interstitial-type H defect near the boundary of non-crystalline ZrO<sub>2</sub> on non-crystalline Al<sub>2</sub>O<sub>3</sub>, 2.8 Å into the amorphous ZrO2 from interface 1, bonded to 1 O at charge +1, bonded to 2 Zr at charge -1 by HSE (remark: one site in one model; the H stays a proton, with its electrons on the stack's own atoms) -> net spin magnetic moment in charge state 0 1 μ_B, distance from the H atom to its nearest bonded neighbor, O, in the 0 charge state 0.963 Å, IAO atomic charge of H for the defect in charge state 0 0.39 e, maximum Hirshfeld spin moment on a single atom (Zr), charge state 0 0.47 μ_B
one H2 molecule on free-standing monolayer 1H-MoS2 with two S vacancies, one in each face and as close as they can be, dissociated and chemisorbed by r²SCAN+rVV10 (remark: one such state, which may not be the lowest) -> total m<sub>spin</sub> 0.00 μ_B
Ga dangling bond (backed by two As and one O) with added OH near the interface of Al2O3 on cation-terminated In0.5Ga0.5As(001), 0.4 Å into the In0.5Ga0.5As from interface 1, the upper cation-terminated (001) face of In0.5Ga0.5As against Al2O3 by HSE (remark: one site in one model) -> net spin magnetic moment in charge state 0 0.00 μ_B
O-deficient site (V_O) with added N close to the a-Al<sub>2</sub>O<sub>3</sub>/a-InGaZn<sub>4</sub>O<sub>7</sub> interface, 0.1 Å into the amorphous Al2O3 from interface 1 by HSE (remark: one site in one model) -> net spin magnetic moment in charge state +2 1 μ_B, distance from the N atom to its nearest bonded neighbor, O, in the +2 charge state 1.361 Å, IAO atomic charge of N for the defect in charge state +2 -0.47 e, maximum Hirshfeld spin moment on a single atom (N), charge state +2 0.66 μ_B
near-interface O vacancy with F incorporated in an amorphous Al<sub>2</sub>O<sub>3</sub>/bixbyite In<sub>2</sub>O<sub>3</sub>(001) stack, 2.4 Å into the bixbyite In2O3 from interface 1 by HSE (remark: one site in one model) -> net spin magnetic moment in charge state +1 0.00 μ_B, distance from the F atom to its nearest bonded neighbor, In, in the +1 charge state 2.228 Å, IAO atomic charge of F for the defect in charge state +1 -0.50 e
one Ar atom on free-standing monolayer h-BN with a four-atom hole (one N and its three neighbours) whose 6 rim atoms each carry one H, in its physisorption well by r²SCAN+rVV10 -> total m<sub>spin</sub> 0.00 μ_B
near-interface N vacancy in Si<sub>3</sub>N<sub>4</sub>/Si(001), 0.3 Å into the amorphous Si3N4 from interface 1, at a site bonded to 3 Si by HSE (remark: one site in one model) -> net spin magnetic moment in charge state +1 0.00 μ_B, minimum silicon–silicon separation across the vacancy in the +1 charge state 3.06 Å
N dangling bond bonded to two Si, close to the interface of Si<sub>3</sub>N<sub>4</sub> on polar GaN faces, 3.3 Å into the amorphous Si3N4 from interface 1, the Ga face, (0001), of GaN against Si3N4 by HSE (remark: one site in one model; the defect moves or rebonds away from this site) -> net spin magnetic moment in charge state -1 0.00 μ_B, distance from the N atom to its nearest bonded neighbor, Si, in the -1 charge state 1.709 Å, IAO atomic charge of N for the defect in charge state -1 -1.14 e
In_Al defect near the interface between amorphous Al<sub>2</sub>O<sub>3</sub> and the amorphous InGaZnO<sub>4</sub> beneath it, 0.2 Å into the amorphous InGaZnO4 from interface 1, at a site bonded to 5 O by HSE (remark: one site in one model) -> net spin magnetic moment in charge state +2 0.00 μ_B, distance from the In atom to its nearest bonded neighbor, O, in the +2 charge state 1.988 Å, IAO atomic charge of In for the defect in charge state +2 1.28 e
Si dangling bond (backed by three C) with added H near the interface of nitrided SiO2 on the polar faces of 4H-SiC, 0.7 Å into the 4H-SiC from interface 1, the Si face, (0001), of 4H-SiC against nitrided SiO2 by HSE (remark: one site in one model) -> net spin magnetic moment in charge state 0 0.00 μ_B
N vacancy with added Cl near the interface of SiO2 on Si3N4, 1.1 Å into the amorphous SiO2 from interface 1 by HSE (remark: one site in one model) -> net spin magnetic moment in charge state 0 0.00 μ_B, distance from the Cl atom to its nearest bonded neighbor, Si, in the 0 charge state 2.127 Å, IAO atomic charge of Cl for the defect in charge state 0 -0.09 e
near-interface oxygen vacancy in a-HfO<sub>2</sub>/a-In<sub>2</sub>O<sub>3</sub>, 0.3 Å into the amorphous In2O3 from interface 2, at a site bonded to 2 Hf + 2 In by HSE (remark: one site in one model; the defect moves or rebonds away from this site) -> net spin magnetic moment in charge state +2 0.00 μ_B, shortest distance between neighbouring atoms across the vacancy, In-Hf, charge state +2 3.19 Å
O vacancy with added F near the interface of SiO2 on Si0.75Ge0.25(001) strained to Si, 1.8 Å into the amorphous SiO2 from interface 1 by HSE (remark: one site in one model) -> net spin magnetic moment in charge state 0 1 μ_B, distance from the F atom to its nearest bonded neighbor, Si, in the 0 charge state 1.578 Å, IAO atomic charge of F for the defect in charge state 0 -0.54 e, maximum Hirshfeld spin moment on a single atom (Si), charge state 0 0.56 μ_B
one N atom on unsupported pristine monolayer MoS<sub>2</sub> in the 1H phase, where it lands by HSE06-D3(BJ) on r²SCAN+rVV10 geometries -> total m<sub>spin</sub> 1 μ_B, computed E<sub>gap</sub>(Γ) for a sheet supercell of 81 atoms 1.41 eV
W substituting for Ga together with added H near the amorphous SiO<sub>2</sub>/amorphous InGaZnO<sub>4</sub> interface (structural model 2), 2.5 Å into the amorphous InGaZnO4 from interface 1 by HSE (remark: one site in one model; the passivant doesn't stay bonded at the defect; its depth differs with its charge) -> net spin magnetic moment in charge state +1 1 μ_B, maximum Hirshfeld spin moment on a single atom (W), charge state +1 0.75 μ_B
Au on Pt's site beside a vacancy of Se in free-standing monolayer 1T-PtSe2 by HSE (remark: such sites, shapes and spins missed their lab check) -> total magnetic moment (spin only) in charge state +2 1 μ_B, distance from Au to the nearest Se atom, charge state q = +2 2.49 Å, Bader (QTAIM) charge of the Au atom, q = +2 0.12 e, distance from Au to the nearest Se atom, charge state q = +1 2.49 Å, Bader (QTAIM) charge of the Au atom, q = +1 0.12 e, total magnetic moment (spin only) in charge state 0 1 μ_B
O vacancy decorated with 2 H atoms near the amorphous HfO<sub>2</sub>/amorphous InGa<sub>3</sub>Zn<sub>2</sub>O<sub>8</sub> interface, 0.1 Å into the amorphous HfO2 from interface 2 by HSE (remark: one site in one model; the passivant doesn't stay bonded at the defect) -> net spin magnetic moment in charge state +3 1 μ_B, maximum Hirshfeld spin moment on a single atom (Zn), charge state +3 0.34 μ_B
an O vacancy near the interface of amorphous HfO2 on amorphous SiO2, 3.1 Å into the amorphous SiO2 from interface 1, at a site bonded to 2 Si by HSE (remark: one site in one model) -> net spin magnetic moment in charge state 0 0.00 μ_B, minimum silicon–silicon separation across the vacancy in the 0 charge state 2.58 Å
vanadium on W's site in free-standing monolayer WSSe (Janus 2H) by HSE (remark: such sites, shapes and spins missed their lab check) -> total magnetic moment (spin only) in charge state -1 0.0 μ_B, distance from V to the nearest S atom, charge state q = -1 2.35 Å, Bader (QTAIM) charge of the V atom, q = -1 1.38 e
V_O near the SiO<sub>2</sub>/GaN(1-100) interface, 5.4 Å into the amorphous SiO2 from interface 2, at a site bonded to 2 Si by HSE (remark: one site in one model) -> net spin magnetic moment in charge state +1 1 μ_B, minimum silicon–silicon separation across the vacancy in the +1 charge state 3.00 Å, maximum Hirshfeld spin moment on a single atom (Si), charge state +1 0.34 μ_B
Se-site P in free-standing 1T-SnSe<sub>2</sub> single layer by HSE (remark: such sites, shapes and spins missed their lab check) -> total magnetic moment (spin only) in charge state 0 1 μ_B, distance from P to the nearest Sn atom, charge state q = 0 2.58 Å, Bader (QTAIM) charge of the P atom, q = 0 -0.55 e, total magnetic moment (spin only) in charge state -1 0.0 μ_B, distance from P to the nearest Sn atom, charge state q = -1 2.56 Å, Bader (QTAIM) charge of the P atom, q = -1 -0.67 e
Sc on Mo's site in free-standing monolayer 2H-MoTe2 by HSE (remark: may be a broken-symmetry spin state; such sites, shapes and spins missed their lab check) -> total magnetic moment (spin only) in charge state -2 1 μ_B
Cl on S's site in free-standing monolayer WS2 (2H) under 4% biaxial tension by HSE (remark: a carrier spreads over the cell; such sites, shapes and spins missed their lab check) -> total magnetic moment (spin only) in charge state 0 1 μ_B, distance from Cl to the nearest W atom, charge state q = 0 2.50 Å, Bader (QTAIM) charge of the Cl atom, q = 0 -0.55 e
individual N atom on an unsupported graphene layer without defects, where it lands by RPBE-D3(0) on r²SCAN+rVV10 geometries -> total m<sub>spin</sub> 1 μ_B